Computed values

crystal	symmetry	functional	result
ZnFeSi2O6	C2/c	r²SCAN+U	electron effective mass in a direction tilted 11 degrees from the perpendicular to the ab plane 0.43 mₑ; electron m* (∥ b) 0.48 mₑ; electron m* at 11° relative to the a axis 0.52 mₑ
sodium holmium scandium telluride (Na₃Ho₂ScTe₆)	C2/m	r²SCAN+rVV10	electron m* (∥ b) 0.46 mₑ; electron m* at 4° relative to the a axis 0.49 mₑ; electron effective mass in a direction tilted 4 degrees from the perpendicular to the ab plane 0.82 mₑ
PaRbO₂S	P4mm	r²SCAN	me* (∥ ab) 12 mₑ; conduction-band effective mass along c 6.9 mₑ
potassium lithium manganese sulfide (KLiMnS₂)	I4̄m2	r²SCAN	me* (∥ ab) 1.7 mₑ; conduction-band effective mass along c 22 mₑ
potassium sodium phosphide (K₅NaP₂)	P6₃/mmc	r²SCAN+rVV10	me* (∥ ab) 0.21 mₑ; conduction-band effective mass along c 0.17 mₑ
LiBa2Ge3	Fddd	r²SCAN	electron m* (∥ b) 1.1 mₑ; electron effective mass along [100] 2.0 mₑ; conduction-band effective mass along c 2.9 mₑ
CdB12H12	Cc	r²SCAN+rVV10	electron m* (∥ b) 2.1 mₑ; electron effective mass perpendicular to the bc plane 3.2 mₑ; conduction-band effective mass along c 9.2 mₑ
C12H10N10Zn	P-1	r²SCAN+rVV10	me* at 9° from b 3.5 mₑ; electron effective mass in a direction tilted 2 degrees from the perpendicular to the ab plane 8.0 mₑ; CB effective mass me* at 16° from the a* direction 27 mₑ
K2Mn3Cl8	R-3m	r²SCAN+U+rVV10	me* (∥ ab) 1.9 mₑ; conduction-band effective mass along c 37 mₑ
Rb₂EuC₂O₆	R3̄m	r²SCAN	me* (∥ ab) 0.59 mₑ; conduction-band effective mass along c 1.2 mₑ
rubidium gallium chloride (Rb₄GaCl₅)	I4	r²SCAN+rVV10	me* (∥ ab) 22 mₑ; conduction-band effective mass along c 0.30 mₑ
Bi₃SbO₇	P1̄	r²SCAN	effective electron mass at 10° to the c direction 0.56 mₑ; me* at 17° from b 0.93 mₑ; CB effective mass me* at 11° from the a* direction 1.6 mₑ
LiGe₂MoO₆	C2/c	r²SCAN+U	electron effective mass in a direction tilted 3 degrees from the perpendicular to the ab plane 0.46 mₑ; electron m* at 3° relative to the a axis 0.49 mₑ; electron m* (∥ b) 0.50 mₑ
C₃H₆N₈O	P2₁/c	r²SCAN+rVV10	electron m* (∥ b) 21 mₑ; effective electron mass at 2° to the c direction 49 mₑ
lithium zinc chloride (Li₄ZnCl₆)	Cc	r²SCAN	electron effective mass in a direction tilted 18 degrees from the perpendicular to the ab plane 0.45 mₑ; electron m* (∥ b) 0.53 mₑ; electron m* at 18° relative to the a axis 0.55 mₑ
indium bromide (In₄Br₇)	R3̄m	r²SCAN+rVV10	me* (∥ ab) 0.41 mₑ; conduction-band effective mass along c 2.9 mₑ
strontium mercury bromide (SrHg₂Br₆)	C2/m	r²SCAN+rVV10	electron effective mass in a direction tilted 7 degrees from the perpendicular to the ab plane 0.47 mₑ; conduction-band effective mass normal to that direction 0.26 mₑ
sodium neptunium telluride (Na₅NpTe₄)	Immm	r²SCAN+rVV10	electron m* (∥ b) 17 mₑ; electron effective mass along [100] 36 mₑ
V4O7F5	P1	r²SCAN+U	me* (3° from [111]) 1.6 mₑ; CB effective mass me* at 23° from the a* direction 4.9 mₑ
Ru₂Ba₅O₉Cl₂	P6₃/mmc	r²SCAN	me* (∥ ab) 2.5 mₑ
Ni2P2Se3S3	P1	r²SCAN+rVV10	CB effective mass me* at 14° from the a* direction 2.1 mₑ; me* at 21° from b 2.4 mₑ; effective electron mass at 11° to the c direction 8.4 mₑ
strontium indium niobium oxide (Sr₂InNbO₆)	C2/m	r²SCAN	electron effective mass in a direction tilted 20 degrees from the perpendicular to the ab plane 0.77 mₑ; electron m* (∥ b) 0.97 mₑ; conduction-band effective mass along the [101̄] axis 1.0 mₑ
copper nickel iron fluoride (CuNiFeF₆)	P4₂nm	r²SCAN+U	me* (∥ ab) 9.5 mₑ; conduction-band effective mass along c 4.2 mₑ
NiP₂TeO₈	P1̄	r²SCAN+U	conduction-band effective mass along the [11̄0] axis 4.8 mₑ